Formula & Symmetry & Method & Result \\
\hline
Ca$_2$IrB & #160 & DFT (PBEsol) & elastic constant C$_{33}$ 81.17 GPa; elastic constant C$_{44}$ 7.42 GPa; free-carrier plasma energy averaged over all directions 3.756 eV; ab-plane unscreened plasma frequency 4.263 eV; c-axis Drude plasma frequency 2.445 eV; orientation-averaged ρλ product 17.23 10⁻¹⁶ Ω m² \\
SrAgCuGe$_2$ & #119 & HSE06 hybrid DFT & elastic constant C$_{33}$ 120.5 GPa; elastic constant C$_{44}$ 44.85 GPa; Voigt-Reuss-Hill Poisson ratio ν$_{VRH}$ 0.261; longitudinal wave velocity of the polycrystalline aggregate 4.293 km s⁻¹; transverse sound velocity v$_t$ of the polycrystalline aggregate 2.443 km s⁻¹; Debye temperature (elastic) 296.4 K \\
Zr$_2$Ti$_2$Ru & #166 & DFT (PBEsol) & elastic constant C$_{33}$ 223.0 GPa; elastic constant C$_{44}$ 63.29 GPa; Voigt-Reuss-Hill Poisson ratio ν$_{VRH}$ 0.302; longitudinal wave velocity of the polycrystalline aggregate 5.528 km s⁻¹; transverse sound velocity v$_t$ of the polycrystalline aggregate 2.944 km s⁻¹; Debye temperature (elastic) 374.7 K \\
Ta$_3$W$_2$Ti & #156 & DFT (PBEsol) & elastic constant C$_{33}$ 334.7 GPa; elastic constant C$_{44}$ 87.70 GPa; free-carrier plasma energy averaged over all directions 5.495 eV; ab-plane unscreened plasma frequency 5.557 eV; c-axis Drude plasma frequency 5.370 eV; orientation-averaged ρλ product 7.575 10⁻¹⁶ Ω m² \\
CaScB$_4$ & #191 & HSE06 hybrid DFT & elastic constant C$_{33}$ 346.9 GPa; elastic constant C$_{44}$ 128.8 GPa; Voigt-Reuss-Hill Poisson ratio ν$_{VRH}$ 0.127; longitudinal wave velocity of the polycrystalline aggregate 10.70 km s⁻¹; transverse sound velocity v$_t$ of the polycrystalline aggregate 6.992 km s⁻¹; Debye temperature (elastic) 1025 K \\
AgCuAl2O4 & P-6m2 & DFT (PBEsol) & elastic constant C$_{33}$ 537.3 GPa; elastic constant C$_{44}$ 25.84 GPa; Voigt-Reuss-Hill Poisson ratio ν$_{VRH}$ 0.324 \\
CuScGeS4 & I-4 & r2SCAN meta-GGA & elastic constant C$_{33}$ 56.30 GPa; elastic constant C$_{44}$ 22.50 GPa; Voigt-Reuss-Hill Poisson ratio ν$_{VRH}$ 0.356; longitudinal wave velocity of the polycrystalline aggregate 4.266 km s⁻¹; transverse sound velocity v$_t$ of the polycrystalline aggregate 2.017 km s⁻¹; Debye temperature (elastic) 238.8 K \\
CdSnPAs & #160 & DFT (PBEsol) & elastic constant C$_{33}$ 92.53 GPa; elastic constant C$_{44}$ 17.84 GPa; Voigt-Reuss-Hill Poisson ratio ν$_{VRH}$ 0.327; longitudinal wave velocity of the polycrystalline aggregate 4.025 km s⁻¹; transverse sound velocity v$_t$ of the polycrystalline aggregate 2.040 km s⁻¹; Debye temperature (elastic) 227.8 K \\
CaRhSi & #129 & DFT (PBEsol) & elastic constant C$_{33}$ 80.03 GPa; elastic constant C$_{44}$ 44.13 GPa; free-carrier plasma energy averaged over all directions 3.902 eV; ab-plane unscreened plasma frequency 3.896 eV; c-axis Drude plasma frequency 3.913 eV; orientation-averaged ρλ product 16.35 10⁻¹⁶ Ω m² \\
W2GeSi3 & P4/nmm & DFT (PBEsol) & elastic constant C$_{33}$ 505.0 GPa; elastic constant C$_{44}$ 196.3 GPa; Voigt-Reuss-Hill Poisson ratio ν$_{VRH}$ 0.173; longitudinal wave velocity of the polycrystalline aggregate 6.664 km s⁻¹; transverse sound velocity v$_t$ of the polycrystalline aggregate 4.190 km s⁻¹; Debye temperature (elastic) 573.3 K \\
Zr$_8$Co$_2$FeNi & #89 & DFT (PBEsol) & elastic constant C$_{33}$ 144.5 GPa; elastic constant C$_{44}$ 25.69 GPa; Voigt-Reuss-Hill Poisson ratio ν$_{VRH}$ 0.403; longitudinal wave velocity of the polycrystalline aggregate 4.548 km s⁻¹; transverse sound velocity v$_t$ of the polycrystalline aggregate 1.836 km s⁻¹; Debye temperature (elastic) 237.4 K \\
Sn$_2$ZrS$_4$Te$_2$ & #156 & r²SCAN+rVV10 & elastic constant C$_{33}$ 30.41 GPa; elastic constant C$_{44}$ 8.02 GPa; Voigt-Reuss-Hill Poisson ratio ν$_{VRH}$ 0.269 \\
BaLaZn2Ga2 & P-3m1 & DFT (PBEsol) & elastic constant C$_{33}$ 64.77 GPa; elastic constant C$_{44}$ 19.80 GPa; free-carrier plasma energy averaged over all directions 2.990 eV; ab-plane unscreened plasma frequency 3.445 eV; c-axis Drude plasma frequency 1.754 eV; orientation-averaged ρλ product 27.41 10⁻¹⁶ Ω m² \\
ZrNb5C6 & P4/mmm & DFT (PBEsol) & elastic constant C$_{33}$ 693.9 GPa; elastic constant C$_{44}$ 176.2 GPa; Voigt-Reuss-Hill Poisson ratio ν$_{VRH}$ 0.220; longitudinal wave velocity of the polycrystalline aggregate 8.709 km s⁻¹; transverse sound velocity v$_t$ of the polycrystalline aggregate 5.216 km s⁻¹; Debye temperature (elastic) 766.4 K \\
Li2InBS4 & I-4 & DFT (PBEsol) & elastic constant C$_{33}$ 69.05 GPa; elastic constant C$_{44}$ 35.38 GPa; Voigt-Reuss-Hill Poisson ratio ν$_{VRH}$ 0.303; longitudinal wave velocity of the polycrystalline aggregate 5.237 km s⁻¹; transverse sound velocity v$_t$ of the polycrystalline aggregate 2.784 km s⁻¹; Debye temperature (elastic) 350.4 K \\
Cd$_3$Zn$_2$S$_4$Te & #160 & DFT (PBEsol) & elastic constant C$_{33}$ 106.1 GPa; elastic constant C$_{44}$ 17.19 GPa; Voigt-Reuss-Hill Poisson ratio ν$_{VRH}$ 0.347; longitudinal wave velocity of the polycrystalline aggregate 4.214 km s⁻¹; transverse sound velocity v$_t$ of the polycrystalline aggregate 2.041 km s⁻¹; Debye temperature (elastic) 236.2 K \\
MgGa$_2$Ge & #123 & DFT (PBEsol) & elastic constant C$_{33}$ 72.38 GPa; elastic constant C$_{44}$ 12.47 GPa; free-carrier plasma energy averaged over all directions 10.28 eV; ab-plane unscreened plasma frequency 9.965 eV; c-axis Drude plasma frequency 10.87 eV; orientation-averaged ρλ product 6.453 10⁻¹⁶ Ω m² \\
Cs$_2$Na$_2$OAt$_2$ & #139 & HSE06 hybrid DFT & elastic constant C$_{33}$ 14.60 GPa; elastic constant C$_{44}$ 1.80 GPa; Voigt-Reuss-Hill Poisson ratio ν$_{VRH}$ 0.323 \\
Hf$_2$Cu$_2$Si$_2$AsP & #99 & DFT (PBEsol) & elastic constant C$_{33}$ 206.2 GPa; elastic constant C$_{44}$ 90.31 GPa; Voigt-Reuss-Hill Poisson ratio ν$_{VRH}$ 0.249; longitudinal wave velocity of the polycrystalline aggregate 5.474 km s⁻¹; transverse sound velocity v$_t$ of the polycrystalline aggregate 3.164 km s⁻¹; Debye temperature (elastic) 423.8 K \\
NiCu$_2$In$_4$ & #166 & DFT (PBEsol) & elastic constant C$_{33}$ 110.2 GPa; elastic constant C$_{44}$ 36.02 GPa; Voigt-Reuss-Hill Poisson ratio ν$_{VRH}$ 0.367; longitudinal wave velocity of the polycrystalline aggregate 3.769 km s⁻¹; transverse sound velocity v$_t$ of the polycrystalline aggregate 1.729 km s⁻¹; Debye temperature (elastic) 217.8 K \\
Sr2SBr2 & R-3m & vdW-DF3-opt2 & elastic constant C$_{33}$ 24.69 GPa; elastic constant C$_{44}$ 7.88 GPa; Voigt-Reuss-Hill Poisson ratio ν$_{VRH}$ 0.270 \\
HfTiSe$_2$Te$_2$ & #164 & rVV10 & elastic constant C$_{33}$ 48.42 GPa; elastic constant C$_{44}$ 14.72 GPa; Voigt-Reuss-Hill Poisson ratio ν$_{VRH}$ 0.242 \\
CdO & P42/mnm & r2SCAN meta-GGA & elastic constant C$_{33}$ 164.3 GPa; elastic constant C$_{44}$ 15.02 GPa; Voigt-Reuss-Hill Poisson ratio ν$_{VRH}$ 0.437 \\
Zr$_4$N$_2$AsSb & #187 & DFT (PBEsol) & elastic constant C$_{33}$ 282.6 GPa; elastic constant C$_{44}$ 131.6 GPa; Voigt-Reuss-Hill Poisson ratio ν$_{VRH}$ 0.305; longitudinal wave velocity of the polycrystalline aggregate 6.002 km s⁻¹; transverse sound velocity v$_t$ of the polycrystalline aggregate 3.177 km s⁻¹; Debye temperature (elastic) 417.9 K \\